First-principles data

Calculations on trigonal Cs2LaYSe4 (space group P-3m1) with HSE06 yield a theoretical lowest direct bandgap of 3.21 eV, a theoretical band-gap energy (incl. SOC) of 2.63 eV and a theoretical SOC-corrected minimum direct gap of 3.12 eV. With HSE06, we obtain for ScTiS3 (space group C2/m) a theoretical lowest direct bandgap of 1.16 eV. Calculations on monoclinic TlLaW2O8 (space group C2/m) with HSE06 yield a theoretical lowest direct bandgap of 4.07 eV, a theoretical band-gap energy (incl. SOC) of 3.96 eV and a theoretical SOC-corrected minimum direct gap of 4.00 eV. Calculations on monoclinic YbTaO4 (space group P2/c) with HSE06 yield a theoretical lowest direct bandgap of 4.61 eV.